First-principles data

GdAg₇TiV₇O₈F₃₂ [P1, no. 1] / r²SCAN / calculated E_gap: 0.07 eV